At the PBE+D3(BJ) level, Pt₃SSe₅ [P3m1, #156] ((0001) plane strained biaxially by +2%) shows a strain normal to the (0001) plane of -2.700 %. At the GGA-PBEsol level, Cu₂CdSnO₄ [P3̄m1, #164] ((0001) plane strained biaxially by +3.6%) shows a strain normal to the (0001) plane of -2.638 %. According to GGA-PBEsol, In3Ga2Al2As7 [R3m] (-1% biaxial strain in the (0001) plane) has a strain normal to the (0001) plane of 0.553 %. At the GGA-PBE level, Zr₂Ni₈AgGa [R3m, #160] ((0001) plane strained biaxially by -3%) shows a strain normal to the (0001) plane of 2.649 %. According to GGA-PBE, berlinite AlPO₄ [P3₁21, #152] ((0001) plane strained biaxially by -1%) has a strain normal to the (0001) plane of 0.304 %. At the GGA-PBE level, Mn₂NiAuSb₂ [R3m, #160] ((0001) plane strained biaxially by +0.5%) shows a strain normal to the (0001) plane of -0.455 %. According to GGA-PBEsol, TiTaW₂Mo₄ [R3̄m, #166] ((0001) plane strained biaxially by -0.5%) has a strain normal to the (0001) plane of 0.567 %. According to PBE+D3(BJ), In2TeSe [R3m] (-4.5% biaxial strain in the (0001) plane) has a strain normal to the (0001) plane of 3.232 %.